Computed values

aminated monoclinic HfO2(001) (bridging NH2: 3.8 nm⁻², bridging OH: 3.8 nm⁻²), O atom (bonded to Ru, and to Hf of the surface) of intact adsorbed RuO4, adsorbed at an areal density of 0.95/nm² / PBEsol ΔSCF on r2SCAN+rVV10 geometries (remark: its lab check passed, but had no case like this; the surface is metastable, as it has a lower form; less sure, as electrons probably drifted into a level that the hole pulls down) / O 1s binding energy (referenced to the vacuum level of the adsorbate-free surface, calibrated to one measured line) 536.69 eV / O 1s chemical shift referenced to the substrate's own O 1s line 1.88 eV
hydroxylated α-cristobalite SiO2(101) (single silanols, 4.9 OH/nm²), reaction O-GaEt2* + OH → O-GaEt(CH2CH2)* + H2O (hydrogen abstraction by a radical; following O-H* + GaEt3 → O-GaEt2* + C2H6; the grafted Ga is bonded to one O and one OH of the surface), lateral cell size 1.63 nm² / RPBE//r2SCAN+rVV10 (remark: not checked against measurements; no saddle was found) / effective barrier with desorption included (largest climb from any state to a later one along the reaction path) 0.31 eV
the reaction N2O* → NO* + N* on Ru(0001) precovered with 0.6 cymene per nm², 1.59 nm² cell, cymene: p-cymene / RPBE//rev-vdW-DF2 / barrier height from the adsorbed reactant to the transition state 0.07 eV / reverse activation barrier from the separately adsorbed products 2.36 eV
nitrided SiO2 on Si(001), O atom (bonded to 2 Si at 1.61 to 1.65 Å with an angle of 148°; 1.9 Å from the defect's centre; 0.3 Å into the amorphous SiO2 from the interface) at a regular Si-Si bond with added H and OH (charge 0; 1.0 Å into the Si from the interface) in a stack / PBEsol ΔSCF on HSE06 geometries (remark: atoms' shifts narrowly missed their lab check; one small model of the interface) / ΔBE (O 1s, same atom, with defect minus without) 0.15 eV / contribution of initial-state effects to the oxygen 1s XPS shift compared with the same atom without the defect -0.02 eV / final-state term of ΔE_B(O 1s) relative to the same atom in the defect-free model 0.17 eV
A-type La2O3, O self-interstitial adjacent to a Ge substitutional on La (O_i–Ge_La), lowest formation energy configuration for each q / DD-r2SCAN (remark: not checked against measurements) / defect relaxation volume in charge state +2 at E_F = E_VBM 9.6 Å³ / defect relaxation volume in charge state +2 at E_F = E_CBM 10.6 Å³
adlayer of iPr-amd on Al-terminated NiAl(100), 1.49 nm² cell, iPr-amd: N,N'-diisopropylacetamidinate / rev-vdW-DF2 (remark: not checked against measurements; a forced packing, past saturation) / coverage-dependent average formation energy per adsorbate, θ = 2.7 nm⁻², relative to CH4, NH3 and H2 in the gas phase 6.10 eV
Ni(111) with 1.2×10¹⁴ F/cm² on its terrace, etch step *Ni + *F → NiF(g) (the Ni is an adatom, and takes F from the terrace), A = 0.83 nm² per surface cell / rev-vdW-DF2//r2SCAN+rVV10 (remark: not checked against measurements; a higher saddle may lie on the way) / activation energy 0.26 eV / E_a,rev (from the adsorbed products) 0.43 eV
Pt(111) (clean surface), N atom (in FN; bonded to F, and to Pt of the surface) of reacted NF3 (split into FN (on Pt) and 2 × F (on Pt)), adsorbed at an areal density of 0.94/nm² / RPBE ΔSCF on r2SCAN+rVV10 geometries (remark: not checked against measurements; other products may be lower) / N 1s BE shift from N with 3 bonded F neighbors in NF3 vapor (WF of the adsorbate-free surface added) -10.11 eV
(100) surface of Si0.5Ge0.5 in the 2×1 reconstruction with one H at each end of every dimer, etch step (*Ge)2(*SiH)Ge• + ClF3(g) → (*Ge)2(*SiH)GeF + ClF2(g) (the dangling bond taking F from ClF3), 1.22 nm² slab model / r2SCAN+rVV10 (remark: not checked against measurements; a structure isn't fully relaxed; one random arrangement of the alloy; other bonds change too) / ΔE_rxn with reactants and products at infinite separation -2.78 eV / desorption energy E_des of the volatile product 2.33 eV
RhSi in Pnma, Pd migration by the vacancy mechanism, on Si's site, paired with a vacancy of Si, axes b < a < c / PBEsol on r2SCAN geometries (remark: the same calculation in r2SCAN missed its lab check) / activation energy of diffusion at a fixed vacancy concentration 0.27 eV
La-Mo co-doped m-ZrO2 (P21/c), 12.5 cat% La and 6.25 cat% Mo, 0 GPa, Zr26La4Mo2O64 quasirandom supercell, single configuration / r2SCAN+rVV10 (remark: the monoclinic phase is strongly distorted) / tr(ε^S)/3 (static, relative) 31.9 / lowest principal static dielectric constant at constant strain 20.1 / intermediate principal static κ at fixed strain 32.5 / largest principal low-frequency dielectric constant, clamped (fixed strain) 43.3
Mo(110) (clean), band of the symmetric Mo-N stretch of N bonded to two C and two Mo (mixed with the motion of the slab's own bonds; one mode per cell) at the reacting site after the step SiMe3(NMe2) → SiMe3* + NMe2*, A_cell = 1.1 nm² / rev-vdW-DF2 (remark: the product may have lower forms) / average length of the stretching bonds 2.217 Å
gaseous SeH(NH2), name: amidohydridoselenium / binary-encounter-Bethe (BEB) theory on G0W0 levels//ωB97X-D3(BJ) (remark: not checked against measurements) / electron ionization (EI) cross-section peak energy 64 eV
aqueous half-reaction [WOCl2(OH)2(H2O)]⁻ + H⁺ + e⁻ → [WCl2(OH)3(H2O)]⁻ / ωB97M-V/SMD//B3LYP-D4 with 12 explicit outer waters (remark: the method's mean absolute error on like measurements is 0.19 V) / standard electrode potential vs SHE -0.40 V
bare GaN(10-10), In atom (bonded to 3 C, and to N of the surface) of intact adsorbed InMe3, coverage 1.01 per nm² / PBEsol ΔSCF on r2SCAN+rVV10 geometries (remark: its lab check passed, but had no case like this; its calibration, in a metal, may not carry over; at best metastable, as a reacted form is lower) / In 3d5/2 binding energy (referenced to the vacuum level of the adsorbate-free surface, calibrated to one measured line) 448.66 eV
product complex of the gas-phase ligand exchange Rh(acac)(cod) + SiH2I2 → Rh(cod)I + SiH2IOC(CH3)(CHC(CH3)(O)), singlet; acac: acetylacetonate, cod: 1,5-cyclooctadiene / ωB97X-D3(BJ) / r(Si–O) for the bond made in the reaction 1.72 Å / Mayer bond order of the Si–O bond formed in the reaction 1.58